Computed values

| Formula | Space group | Functional | Computed energy difference ΔE (absorption onset minus band gap) [eV] | Photon energy at which the direct absorption coefficient reaches 10 μm⁻¹ [eV] | α_direct at λ = 589 nm [per μm] | Limiting efficiency of a 0.5-micrometre-thick solar cell based on the direct absorption spectrum [%] |
|---|---|---|---|---|---|---|
| KPuO2 | P63/mmc | r²SCAN shifted to the HSE06 gap | 0.09 | 2.08 | 13 | 27.8 |
| AsCl2Hg2 | C2/m | r²SCAN+rVV10 shifted to the HSE06 gap | 0.42 | 3.10 | 0.00 | 7.6 |